{"formula": "Ga5Al3N7P", "sg": "Cm", "xc": "r²SCAN", "a-axis lattice constant [Å]": 11.97, "unit-cell parameter b [Å]": 3.233, "lattice parameter c [Å]": 11.20}
{"formula": "YPdGa", "sg": "Pnma", "case": "(001) surface plane, slab thickness = 7.5 Å", "xc": "HSE06", "E_vac − EF [eV]": 3.2}
{"formula": "Ag5Pd3Al", "sg": "Imm2", "xc": "r²SCAN", "volume [A^3/atom]": 16}
{"formula": "Zr5VRu4", "sg": "P4/mmm", "case": "(101) surface plane, slab thickness = 12.7 Å", "xc": "r²SCAN", "remark": "doubtful", "degree of spin polarisation around EF [%]": -21.15}
{"formula": "Sr2Cu3InGe4", "sg": "P-4m2", "xc": "BEEF-vdW", "mean density of states in a window of roughly ±0.4 eV centred on EF [states/eV per atom]": 0.327}
{"formula": "Sn4As3S", "sg": "Cmmm", "xc": "PBEsol", "volume [A^3/atom]": 23}
{"formula": "Cu2SiSSe2", "sg": "Cmc21", "case": "(100) surface plane, slab thickness = 5.7 Å", "xc": "r²SCAN", "EA [eV]": 3.7}
{"formula": "HfNbSeSTe2", "sg": "P1", "xc": "MACE-MPA-0 (machine-learned potential)", "remark": "doubtful: it includes the strain energy of another functional's geometry", "formation energy [eV atom⁻¹]": -0.9}
{"formula": "TiNbSi4", "sg": "C2/m", "xc": "MACE-MPA-0 (machine-learned potential)", "bulk modulus B0 [GPa]": 161}
{"formula": "Zr2Nb3Fe", "sg": "R-3m", "case": "Ru at the Fe position, 1/4 substitution", "xc": "HSE06", "mean density of states in a window of roughly ±0.4 eV centred on EF [states/eV per atom]": 0.672}
{"formula": "Y2Cr2CSi2", "sg": "C2/m", "case": "Ge substituting for Si, 1 in 8", "xc": "HSEsol", "mean density of states in a window of roughly ±0.4 eV centred on EF [states/eV per atom]": 0.267}
{"formula": "AuCu5", "sg": "Cmmm", "case": "(100) surface plane, slab thickness = 11.0 Å", "xc": "HSE06", "mean density of states in a window of roughly ±0.2 eV centred on EF [states/eV per atom]": 0.217}
{"formula": "Ba2LaZrO6", "sg": "C2/m", "case": "neutral Ba vacancy, cell size N_atoms = 30", "xc": "r²SCAN", "remark": "doubtful: the cells may differ in a second way, such as a distortion that only some of them made, so their differences needn't come from the stated change", "mean density of states in a window of roughly ±0.4 eV centred on EF [states/eV per atom]": 0.863}
{"formula": "Zr5FeSb3", "sg": "P63/mcm", "case": "Bi at the Sb position, 1/12 substitution", "xc": "PBEsol", "mean density of states in a window of roughly ±0.4 eV centred on EF [states/eV per atom]": 0.730, "degree of spin polarisation around EF [%]": -4.92}
{"formula": "FePd2Cu", "sg": "P4/mmm", "case": "(110) surface plane, slab thickness = 5.8 Å", "xc": "PBEsol", "calculated electronic band gap [eV]": 0.0}
{"formula": "Sr2Au3Zn4Sn", "sg": "P-4m2", "xc": "HISS", "mean density of states in a window of roughly ±0.4 eV centred on EF [states/eV per atom]": 0.361}
{"formula": "Tl2Ga2S3Te", "sg": "Pm", "xc": "r²SCAN", "volume [A^3/atom]": 26}
{"formula": "MnCo2Al", "sg": "P4/mmm", "case": "neutral Co-on-Al antisite, 32-atom cell, from the pure elements", "xc": "PBEsol", "E_f [eV]": 1.8}
{"formula": "MnWO4", "sg": "Cmcm", "case": "neutral H interstitial defect, cell size N_atoms = 36", "xc": "optB88-vdW", "remark": "not the ground state", "total magnetic moment per cell [μ_B]": 29, "maximum site-projected spin moment [μ_B]": 4.523}
{"formula": "TiW2NbO8", "sg": "Cmm2", "case": "(010) surface plane, slab thickness = 10.3 Å", "xc": "HSE06", "calculated electronic band gap [eV]": 0.0}
{"formula": "Ge2Bi2Se5", "sg": "Cm", "case": "(010) surface, 11.5 Å film", "xc": "r²SCAN", "EA [eV]": 3.7}
{"formula": "Mg2NiIn8", "sg": "P4/mmm", "xc": "r²SCAN+rVV10", "mean density of states in a window of roughly ±0.4 eV centred on EF [states/eV per atom]": 0.393}
{"formula": "FrAgSnF6", "sg": "P312", "xc": "r²SCAN", "volume [A^3/atom]": 22}
{"formula": "L12 Fe3Ga", "sg": "Pm-3m", "case": "Hg substituting for Ga, 1 in 8", "xc": "PBEsol+DMFT", "largest long-lived d-shell local moment in the paramagnetic state [μ_B]": 1.836, "highest instantaneous on-site magnetic moment of the d electrons [μ_B]": 2.355}